Mg3ZnSn2Si2N8 (space group No. 5) | PET-MAD-S 1.6 (machine-learned potential) | incompressibility 155 GPa
CsZnBAs2O8 (space group No. 2) | MACE-MPA-0 (machine-learned potential) | incompressibility 24 GPa